Within r2SCAN meta-GGA, C_O-H complex near the a-HfO2/a-InGa3Zn2O8 interface (d_int = 0.1 Å (in a-HfO2, from interface #1)) (remark: one site in one model; one charge is only metastable; the glass itself may hold the carrier; the passivant doesn't stay bonded at the defect; includes a wider rearrangement of the stack; its depth differs with its charge; the same calculation in HSE06 missed its lab check) is found to have a (+7/+5) charge transition level above the VBM of amorphous InGa3Zn2O8 of 1.89 eV, a (+4/+3) charge transition level above the VBM of amorphous InGa3Zn2O8 of 1.75 eV and a (+3/+2) charge transition level above the VBM of amorphous InGa3Zn2O8 of 2.33 eV.
Cu replacing Ga near the interface of an amorphous Al2O3 layer on amorphous InGa3Zn2O8 (layer: amorphous InGa3Zn2O8, distance from interface 1: 0.4 Å, bonded atoms: 4 O) was studied in TASK (remark: one site in one model; a metastable level in HSE06; the glass itself may hold the carrier; includes a wider rearrangement of the stack; not converged with the cell's size; its depth differs with its charge), where its (+3/+2) charge transition level above the VBM of amorphous InGa3Zn2O8 equals 0.26 eV and its (+2/+1) charge transition level above the VBM of amorphous InGa3Zn2O8 equals 0.82 eV.